{"compound": "initially bare surface of amorphous InGaZnO4 with sulfur replacing 7.7 oxygen atoms per square nanometer", "system": "reaction O(surface) + 1/2 S2(g) → S(surface) + 1/2 O2(g), 1.16 nm² slab cell", "method": "RPBE//r2SCAN+rVV10", "remark": "not checked against measurements; a rebuilt layer, which a real surface needn't reach; one patch of a glass that a learned potential made; the slab may be too thin", "mean reaction energy (from zero up to this coverage) [eV]": 0.64}
{"compound": "gas-phase ligand transfer Co(acac)2 + SiH2I2 -> Co(acac)I + SiH2IOC(CH3)(CHC(CH3)(O))", "system": "acac: acetylacetonate", "method": "transition-state theory with Eckart tunneling on r2SCAN-D4//ωB97X-D3(BJ)", "remark": "not checked against measurements", "log10 of the rate constant in cm³ molecule⁻¹ s⁻¹ (100 °C, high-pressure limit)": -18.8, "log10 of the rate constant in cm³ molecule⁻¹ s⁻¹ (200 °C, high-pressure limit)": -18.3, "log10 of the rate constant in cm³ molecule⁻¹ s⁻¹ (300 °C, high-pressure limit)": -17.9, "log10 of the rate constant in cm³ molecule⁻¹ s⁻¹ (400 °C, high-pressure limit)": -17.6}
{"compound": "gaseous NF2", "system": "name: nitrogen difluoride", "method": "binary-encounter-Bethe (BEB) theory on G0W0 levels//ωB97X-D3(BJ)", "remark": "not checked against measurements", "electron-impact ionization rate coefficient (Maxwellian electrons, kT = 2 eV) [m³/s]": 1.3e-17, "electron-impact ionization rate coefficient (Maxwellian electrons, kT = 3 eV) [m³/s]": 1.8e-16, "electron-impact ionization rate coefficient (Maxwellian electrons, kT = 5 eV) [m³/s]": 2e-15, "electron-impact ionization rate coefficient (Maxwellian electrons, kT = 10 eV) [m³/s]": 1.6e-14}
{"compound": "B1 magnesia", "system": "lithium on the magnesium site, charge 0, spin 1/2, about C4v symmetry, nucleus: O with 5 Mg at 2.14 to 2.21 Å and 1 Li at 2.30 Å, with the most spin", "method": "r2SCAN on HSE06 geometries", "remark": "HSE06, which gave the structure, may spread the hole too far", "quadrupole coupling eQVzz/h of ¹⁷O [MHz]": -8.04, "net spin on the atom (in its Voronoi cell) [electrons]": 0.423}
{"compound": "hydroxylated α-cristobalite SiO2(101) (single silanols, 4.9 OH/nm²)", "system": "band of the C-C stretch of CH3 bonded to C (mixed with the torsion of OH bonded to Si; the lower in wavenumber of 2 such; one mode per cell) at the reacting site after the step O-HfCl3* + tBuOH → O-HfCl2(OtBu)* + HCl (earlier: HfCl4 binds at O-H and loses Cl as HCl), 1.6 nm² per periodic cell", "method": "rev-vdW-DF2", "remark": "the product may have lower forms", "mean length of the stretching bonds [Å]": 1.528}
{"compound": "H-terminated Ge(110) (one H per surface Ge atom)", "system": "etch step (*Ge)(*GeH)2Ge• + BCl3(g) → (*Ge)(*GeH)2GeCl + BCl2(g) (the dangling bond taking Cl from BCl3), A_cell = 1.36 nm²", "method": "r2SCAN+rVV10", "change in the cell's outward dipole (at the transition state, from the surface before the step) [e Å]": -0.36, "Hirshfeld charge of the reacting Ge atom (at the transition state) [e]": 0.10, "Hirshfeld charge of the reacting B atom (at the transition state) [e]": 0.06, "Hirshfeld charge of the reacting Cl atom (at the transition state) [e]": -0.08, "change in the cell's outward dipole (after the step, with any gaseous product gone, from the surface before the step) [e Å]": -0.15}
{"compound": "stibnite antimony sulfide", "space_group": "Pnma, orthorhombic", "system": "interstitial palladium", "method": "r2SCAN+rVV10", "distance from the Pd atom to its nearest neighbour, S (charge +4) [Å]": 2.46, "distance from the Pd atom to its nearest neighbour, S (charge +2) [Å]": 2.38, "distance from the Pd atom to its nearest neighbour, S (charge 0) [Å]": 2.22, "distance from the Pd atom to its nearest neighbour, S (charge -2) [Å]": 2.41}
{"compound": "N out-diffusion at the stepped Ru(10-15) surface", "system": "1.0 N nm⁻², initial state: lowest-energy site 2.15–4.3 Å deep, final state: lowest-energy site ≤ 2.15 Å deep", "method": "rev-vdW-DF2 + harmonic transition-state theory", "remark": "this method missed its lab check", "log10 of the rate constant in s⁻¹ (200 °C)": 0.9, "log10 of the rate constant in s⁻¹ (300 °C)": 3.0, "log10 of the rate constant in s⁻¹ (400 °C)": 4.5}
{"compound": "amorphous In-Ga-Zn oxide (In:Ga:Zn = 3:2:1)", "system": "In atom (bonded to 6 O at 2.12 to 2.19 Å), defect-free, quenched sample 3", "method": "HSE06 on r2SCAN geometries", "remark": "such values missed their lab check, which had only other elements; a learned potential made the glass; the sign means little, as η is near 1", "quadrupole coupling C_Q of ¹¹⁵In [MHz]": 92}
{"compound": "amorphous In-Zn oxide (In:Zn = 2:1)", "system": "O atom (bonded to 2 In and 1 Zn; 2.98 Å from the defect) at an O vacancy holding one H (charge -1; as H on metal; the missing O was bonded to 3 In; nearest metals In at 1.7 Å, In at 2.3 Å, In at 2.5 Å, In at 3.0 Å and In at 3.0 Å)", "method": "HSE06 on r2SCAN geometries", "remark": "such values missed their lab check; a learned potential made the glass; the structure isn't a minimum in HSE06; it may ionize in a larger cell; metals trap two of the electrons, and in HSE06 such forms are almost never as stable as charge +1", "quadrupole coupling C_Q of ¹⁷O [MHz]": 4.74}
{"compound": "a-Ga2O3", "system": "O atom (bonded to 3 Ga; 2.11 Å from the defect) at interstitial H (charge +1; as a hydroxyl; nearest metals Ga at 2.4 Å, Ga at 2.5 Å, Ga at 2.7 Å, Ga at 3.0 Å and Ga at 3.5 Å)", "method": "r2SCAN", "remark": "not checked against measurements; a learned potential made the glass; includes a lasting rearrangement of the glass; without the cell's charged background, about 0.2 eV higher per unit of positive charge; with the core hole its sign may differ", "initial-state O 1s binding-energy shift (relative to its element's mean in the defect-free film) [eV]": 0.09, "initial-state O 1s binding-energy shift (relative to the same atom without the defect) [eV]": -0.21}
{"compound": "monoclinic hafnia", "system": "tin-copper pair (Sn_Hf–Cu_i), charge +2, spin 1/2, about C1 symmetry, nucleus: Sn with 7 O at 2.03 to 2.37 Å and 1 Cu at 2.53 Å, part of the defect, 2.53 Å from the atom with the most spin", "method": "r2SCAN on HSE06 geometries", "net spin on the atom (in its Voronoi cell) [electrons]": -0.003}
{"compound": "In_Hf near the a-HfO2/a-InGa3Zn2O8 interface", "system": "1.4 Å into amorphous HfO2 from interface 2, site bonded to 6 O, EF at the VBM of amorphous InGa3Zn2O8, vs tetragonal In and hcp Hf", "method": "HSE06", "remark": "one site in one model; a hybrid's energy for a metal is a doubtful reference; not checked against measurements", "formation energy (charge 0) [eV]": 7.83, "formation energy (charge -1) [eV]": 8.79}
{"compound": "the reactant complex of the gas-phase abstraction Al(CH3CH(CH3)O)(CH3)2 + Cl → Al(CH3CH(CH3)O)(CH2)(CH3) + HCl", "system": "doublet", "method": "PBE0-D3(BJ)//ωB97X-D3(BJ)", "remark": "not checked against measurements", "enthalpy at 298 K relative to the separated reactants [kJ/mol]": -198.5}
{"compound": "zincblende gallium(III) phosphide", "space_group": "F-43m, cubic", "system": "manganese on the gallium site", "method": "DD-RSH-CAM", "remark": "this method missed its lab check", "highest stable charge [e]": 0.00, "lowest stable charge [e]": -1}
{"compound": "dissociation of adsorbed RuCl2(CO)3 into RuCl(CO)3* and Cl* on the Ru/Si-terminated (110) surface of CsCl-type RuSi at an extra Si precoverage of 14.4 nm⁻²", "system": "slab cell with a surface area of 0.97 nm²", "method": "r2SCAN+rVV10//rev-vdW-DF2", "remark": "the same calculation in rev-vdW-DF2 missed its lab check on clean surfaces' barriers; the surface itself rearranges", "activation barrier from the adsorbed reactant [eV]": 0.67, "energy of the transition state relative to the gas-phase reactant [eV]": -1.58, "energy of the transition state less that on the clean surface, both relative to the gas [eV]": 1.52}
{"compound": "(0001)-oriented β-Si3N4 covered by NH2 and NH species at respective areal densities of 6.0 and 6.0 per nm²", "system": "etch step (*N)2(*NH)ZrF + HF(g) + H2O(g) → (*N)2ZrF2···*NH2 + H2O(g) (HF adding across the Zr-N back bond (to *NH), with H2O as the proton's relay; Zr in place of the reacting Si atom; the site also has a dative bond to *NH), A_cell = 1.50 nm²", "method": "transition-state theory on RPBE//r2SCAN+rVV10", "remark": "r2SCAN+rVV10 missed its lab check on barriers; a proton is already shared or passed in the adsorbed state", "log10 of the rate constant of crossing the barrier in s⁻¹ (from the adsorbed state, 25 °C)": -2.7, "log10 of the rate constant of crossing the barrier in s⁻¹ (from the adsorbed state, 250 °C)": 3.7, "log10 of the rate constant of crossing the barrier in s⁻¹ (from the adsorbed state, 600 °C)": 7.0}
{"compound": "a-InGaZnO (In:Ga:Zn = 1:1:2)", "system": "Zn atom (bonded to 4 O; 2.42 Å from the defect) at interstitial H (charge -1; as a hydroxyl; nearest metals Zn at 2.4 Å, In at 2.6 Å, In at 2.7 Å, Ga at 2.9 Å and Zn at 2.9 Å)", "method": "HSE06 on r2SCAN geometries", "remark": "such values missed their lab check; a learned potential made the glass; it may ionize in a larger cell; metals trap two of the electrons, and in HSE06 such forms are almost never as stable as charge +1; includes a lasting rearrangement of the glass", "quadrupole coupling C_Q of ⁶⁷Zn [MHz]": -17.0}
{"compound": "zinc blende GaN with Mg on 12.5% of the cation sites and W on 4.17% of the cation sites", "system": "stress-free, one quasi-random Ga40Mg6W2N48 cell", "method": "r2SCAN+rVV10", "effective coordination number of N": 3.9, "mean bond length of N [Å]": 1.952}
{"compound": "non-crystalline Ga-Zn oxide of metal composition Ga:Zn = 1:2", "system": "O atom (bonded to 1 Ga and 2 Zn; 2.86 Å from the defect) at an O vacancy (charge 0; the missing O was bonded to 1 Ga and 3 Zn; nearest metals Ga at 1.4 Å, Zn at 1.6 Å, Zn at 2.2 Å, Zn at 2.3 Å and Zn at 3.2 Å)", "method": "LAK on r2SCAN geometries", "remark": "such values missed their lab check; a learned potential made the glass", "quadrupole coupling C_Q of ¹⁷O [MHz]": 2.99}
{"compound": "the aqueous cleavage of the Si-O bond of Si(OSiH3)(OH)2-OSiH3 (a cluster model of SiO2) by acid hydrolysis with H3O⁺", "system": "4 further explicit waters, etchant at 1 mol/L, associative path", "method": "ωB97M-V/SMD//B3LYP-D4", "remark": "this method missed its lab check; probably too high, as the hydronium must stay beside the bond", "Gibbs energy barrier at 25 °C (largest rise from the reactants or any minimum reached first) [kJ/mol]": 81.1, "log10 of the Eyring rate per bond in s⁻¹ (25 °C, 1 mol/L of etchant)": -1.4, "log10 of the second-order Eyring rate constant per bond in L mol⁻¹ s⁻¹ (25 °C, dilute limit)": -1.4}
{"compound": "a-ZrF4", "system": "reaction Zr* + 4 F* + Si(CH3)3(OCH3)(g) → Zr vacancy + ZrF3(OCH3)(g) + SiF(CH3)3(g) at a top Zr atom (originally bonded to 6 F), 1.39 nm² slab cell", "method": "r2SCAN+rVV10", "remark": "this method missed its lab check on which materials etch; one site of one small amorphous model", "overall reaction energy per atom removed [eV]": 2.80}
{"compound": "titanium diboride", "space_group": "P6/mmm, hexagonal", "system": "manganese diffusion by exchange with a vacancy, substitutional on the Ti site, paired with V_Ti", "method": "RPBE on r2SCAN geometries", "magnetic moment of Mn (in the lowest state) [μB]": 2.09}
{"compound": "Si2H6* dissociation to 2 SiH3* on the Si-terminated (112) surface of tetragonal MoSi2 with 4.8 Cl adatoms per nm²", "system": "slab cell with a surface area of 1.24 nm²", "method": "RPBE//rev-vdW-DF2", "remark": "the surface itself rearranges; the layer rearranges into a higher form than its reference, and a lower one may exist; DFT didn't follow the whole path; further bonds break past the saddle; the reactant is unbound in this method, so this means little", "activation barrier from the adsorbed reactant [eV]": 1.51}
{"compound": "alpha-Al2O3", "space_group": "R-3c", "system": "C on Al's site next to Y on Al's site, charge 0, spin 1/2, about C1 symmetry, nucleus: O with 4 Al at 1.85 to 1.98 Å, 2.5 Å from the atom with the most spin", "method": "HSE06", "principal ¹⁷O hyperfine value (smallest in size) [MHz]": -7.53, "principal ¹⁷O hyperfine value (middle in size) [MHz]": -7.69, "principal ¹⁷O hyperfine value (largest in size) [MHz]": -19.6, "core-polarization part of the isotropic ¹⁷O hyperfine coupling [MHz]": 2.70}
{"compound": "Aurivillius-phase SrBi2Ta2O9", "space_group": "Cmc21", "system": "Er on Sr's site", "method": "r2SCAN", "Bader charge of the Er atom (defect charge +1) [e]": 2.24}
{"compound": "all-amorphous HfO2-on-Al2O3 stack", "system": "O atom (bonded to 3 Al at 1.77 to 1.84 Å; 3.4 Å from the defect's centre; 4.7 Å into the amorphous Al2O3 from the other interface) at an O vacancy (charge +2; 5.1 Å into the amorphous Al2O3 from the interface) in a stack", "method": "HSE06", "remark": "one small model of the interface; includes a wider rearrangement of the stack", "intrinsic-atomic-orbital (IAO) charge of O (ground state) [e]": -0.89}
{"compound": "AlH(iPr-amd) adsorbed on Co(0001)", "system": "iPr-amd: N,N'-diisopropylacetamidinate", "method": "rev-vdW-DF2", "remark": "some starts fell apart, so it may be short-lived", "net Bader charge on the adsorbate [e]": 0.32, "work function change on adsorption (one adsorbate per 1.33 nm²) [eV]": -1.20}
{"compound": "cubic lanthana", "system": "silicon on the oxygen site", "method": "G0W0@r2SCAN + r2SCAN relaxation energies", "remark": "r2SCAN misplaces the host's 4f levels; the host's gap may be too narrow; not converged with the cell's size; not checked against measurements", "transition level above valence band (0/-2) [eV]": 4.57}
{"compound": "tantalum disilicide", "space_group": "P6222, hexagonal", "system": "one P atom captured by the Ta monovacancy, P neighboring 7 Si and 2 Ta, vacancy creation included, reference states: P2(g) for added P, elemental tantalum for removed Ta", "method": "PBEsol on rescaled r2SCAN geometries", "remark": "not checked against measurements", "solution energy (without zero-point energy) [eV]": 2.91, "solution energy (with zero-point energy from r2SCAN) [eV]": 2.93}
{"compound": "hydroxylated bixbyite Y2O3 (111) surface, bridging OH density 3.1 nm⁻², following replacement of 2.1 OH nm⁻² by Br", "system": "reaction OH(surface) + HBr(g) → Br(surface) + H2O(g), 1.94 nm² slab cell", "method": "r2SCAN+rVV10", "remark": "not checked against measurements", "mean reaction energy (from zero up to this coverage) [eV]": -1.02, "mean reaction energy (from 1.0 per nm² up to this coverage) [eV]": -0.83}
{"compound": "CH2CHCHCH* → CH2CHCCH* + H* on Ir(100)", "method": "RPBE//rev-vdW-DF2", "remark": "not checked against measurements", "reaction energy (each species adsorbed separately) [eV]": -0.26}